Computed values

Q: What does r²SCAN give for BaSn4 (I4/mmm)?
A: The resistivity times mean free path along worst axis is 93.2 ×10⁻¹⁶ Ω m².

Task: estimate the r²SCAN result for Zr2MnZn (P4/mmm, #123).
Answer: resistivity times mean free path along worst axis 34.5 ×10⁻¹⁶ Ω m²

Q: What does r²SCAN give for Y5Ag2 (C2/c, #15)?
A: The resistivity times mean free path along worst axis is 63.6 ×10⁻¹⁶ Ω m².

Q: What does r²SCAN give for Ba2Rh5Ga4 (Fmmm, #69)?
A: The resistivity times mean free path along worst axis is 35.6 ×10⁻¹⁶ Ω m².

Task: estimate the r²SCAN result for Ag2Mn2TaS6 (C2/m, #12).
Answer: resistivity times mean free path along worst axis 264 ×10⁻¹⁶ Ω m²

Task: estimate the r²SCAN result for La4IrSn (C2/c).
Answer: resistivity times mean free path along worst axis 59.9 ×10⁻¹⁶ Ω m²

Task: estimate the r²SCAN result for V3Co3Pt2 (Pmmm, #47).
Answer: resistivity times mean free path along worst axis 12.6 ×10⁻¹⁶ Ω m² and spin polarisation of current -12 %

Task: estimate the r²SCAN result for NiPdSi (P-62m, #189).
Answer: resistivity times mean free path along worst axis 21.7 ×10⁻¹⁶ Ω m²

Q: What does r²SCAN give for Ba6Au2As (Pnnm, #58)?
A: The resistivity times mean free path along worst axis is 70.4 ×10⁻¹⁶ Ω m².

Task: estimate the r²SCAN result for Hf4ZrZn5 (P4/mmm).
Answer: resistivity times mean free path along worst axis 40.8 ×10⁻¹⁶ Ω m²

Task: estimate the r²SCAN result for Sc3Rh2Ir (P-3m1, #164).
Answer: resistivity times mean free path along worst axis 19.8 ×10⁻¹⁶ Ω m²

Q: What does r2SCAN+rVV10 give for BaSn2Bi (Cmcm, #63)?
A: The resistivity times mean free path along worst axis is 50.5 ×10⁻¹⁶ Ω m².